DFT results

According to r2SCAN+rVV10, Rb₄Y₃USe₈ [R3̄m] has a saturation magnetization of 0.071 T. At the r2SCAN+U level, Li₃MnFeO₆ [C2] shows a heat of formation of -1.8 eV atom⁻¹. At the r2SCAN level, Ag₄Mo₂O₉ [P1̄] shows a mean Ag Bader volume of 16.5 Å³, a mean Mo Bader volume of 9.2 Å³ and a mean O Bader volume of 12.5 Å³. According to r2SCAN, TaW₄Mo₅ [P4/mmm] has a n(Ta 5d) per atom summed over filled states of 3.9, an E_F-referenced center of mass of the occupied Ta 5d partial DOS of -2.48 eV, a n(W 5d) per atom summed over filled states of 4.8, an E_F-referenced center of mass of the occupied W 5d partial DOS of -3.03 eV, a n(Mo 4d) per atom summed over filled states of 5.3 and an E_F-referenced center of mass of the occupied Mo 4d partial DOS of -2.86 eV. At the r2SCAN level, LaPdCuGa₂ [I4̄m2] shows a plasma frequency of 4.75 eV, an rms Fermi velocity ⟨v_F²⟩^(1/2) of 4.29 ×10⁵ m/s, a λ × ρ_0 of 10.9 ×10⁻¹⁶ Ω m², a minimum plasma frequency of 4.57 eV, a maximum Drude plasma frequency of 5.11 eV and a figure of merit ρλ along the optimal transport axis of 10.8 ×10⁻¹⁶ Ω m². At the r2SCAN level, Cs₂RhU₃O₁₂ [R3̄m] shows a magnitude of m_s(Rh) with SOC of 0.49 μB. According to r2SCAN+rVV10, PdSnS₄ [C2/m] has a bulk-to-shear modulus ratio of 1.66, a speed of sound (longitudinal) of 4.15 km s⁻¹, a shear wave velocity of 2.40 km s⁻¹, a mean sound velocity v_m of 2.66 km s⁻¹, a Θ_D of 289 K and a theoretical minimum κ_L of 0.66 W/(m·K). According to r2SCAN, TaVMoFe [F4̄3m] has a n(Ta 5d) per atom summed over filled states of 4.0, an E_F-referenced center of mass of the occupied Ta 5d partial DOS of -2.60 eV, a n(V 3d) per atom summed over filled states of 3.8, an E_F-referenced center of mass of the occupied V 3d partial DOS of -2.02 eV, a n(Mo 4d) per atom summed over filled states of 5.5 and an E_F-referenced center of mass of the occupied Mo 4d partial DOS of -2.43 eV. According to r2SCAN, WRuB₄ [P6̄m2] has a 5d-projected local density of states at the Fermi level per eV per tungsten atom of 0.70, a 4d-projected local density of states at the Fermi level per eV per ruthenium atom of 0.73 and a 2p-projected local density of states at the Fermi level per eV per boron atom of 0.12. According to HSE06, BaSrYWO₆ [P2] has a calculated E_gap of 1.0 eV. According to r2SCAN, Ni2AlSi [P4/mmm] has a real part of the dielectric constant at a wavelength of 633 nm of 1.2 and an Im(ε) at 633 nm of 19. According to r2SCAN, PdPt₁₄Ge [Cmmm] has a mean Pd Bader volume of 13.9 Å³, a mean Pt Bader volume of 15.8 Å³ and a mean Ge Bader volume of 12.2 Å³. According to r2SCAN, V₄MnGa [P4/mmm] has a wavelength at the reflectance minimum of 460 nm and a R_min at the reflectivity dip of 53 %. At the r2SCAN+rVV10 shifted to the HSE06 gap level, Rb₄AgAuP₂ [C2/m] shows a long-wavelength refractive index of 2.52, an electronic contribution to the dielectric constant of 6.37, an index of refraction at 589 nm of 3.14, a long-wavelength Δn of 0.515, a birefringence value (Δn) at λ = 589 nm of 1.080 and an optical absorption edge at 1 μm⁻¹ (direct transitions only) of 2.12 eV. According to r2SCAN+rVV10, C₁₀H₆Br₄Cl₂CoN₂ [P4̄b2] has a magnetic moment of 0.0 μB/atom. At the r2SCAN level, Ba₂Au₃Ge [Pmm2] shows a density of states at the Fermi energy of 0.49 per eV per atom.